First-principles data

At the rSCAN level, the (11-20) surface of AlB2 in P6/mmm (6.0 Å film) (remark: doubtful: it includes the strain energy of another functional's geometry) shows a surface energy of 2.22 J/m2. According to PBE, the CuAl3(010) surface in C2/m (4.2 Å slab) (remark: doubtful: it includes the strain energy of another functional's geometry) has a surface energy of 1.18 J/m2. According to PET-OMAD-S (machine-learned potential), the ordered Ge0.5Si0.5C(11-20) surface in R3m (6.4 Å slab) has a surface energy of 2.05 J/m2. According to MACE-MPA-0 (machine-learned potential), the W4Re(0001) surface in R-3m (13.6 Å slab) has a surface energy of 3.65 J/m2.